Calculated properties

crystal & symmetry & method & result \\
\hline
Y2RhGa3 & Cm & DFT-r2SCAN & interband ε2 (3 eV) 13; interband ε2 (5 eV) 8.0 \\
S4Sc6Sn & Cmcm & DFT-r2SCAN & interband ε2 (3 eV) 5.7; interband ε2 (5 eV) 6.0 \\
Nb2Se & P4/nmm & r2SCAN+rVV10 & interband ε2 (0.5 eV) 57; interband ε2 (0.75 eV) 40; interband ε2 (1 eV) 41; interband ε2 (1.25 eV) 41; interband ε2 (1.5 eV) 28; interband ε2 (2 eV) 18 \\
CuGe3La2Rh2 & Amm2 & DFT-r2SCAN & interband ε2 (3 eV) 12; interband ε2 (5 eV) 8.7 \\
GaMg2Ni3 & P6_3/mmc & DFT-r2SCAN & interband ε2 (0.5 eV) 66; interband ε2 (0.75 eV) 52; interband ε2 (1 eV) 45; interband ε2 (1.25 eV) 31; interband ε2 (1.5 eV) 26; interband ε2 (2 eV) 15 \\
MgPdZn & Cmcm & DFT-r2SCAN & interband ε2 (0.5 eV) 53; interband ε2 (0.75 eV) 63; interband ε2 (1 eV) 47; interband ε2 (1.25 eV) 31; interband ε2 (1.5 eV) 19; interband ε2 (2 eV) 9.9 \\
Hf2N6TaZr3 & C2/m & DFT-r2SCAN & interband ε2 (3 eV) 1.5; interband ε2 (5 eV) 3.1 \\
AuSbV6 & Pm-3 & DFT-r2SCAN & interband ε2 (0.5 eV) 59; interband ε2 (0.75 eV) 49; interband ε2 (1 eV) 37; interband ε2 (1.25 eV) 40; interband ε2 (1.5 eV) 39; interband ε2 (2 eV) 30 \\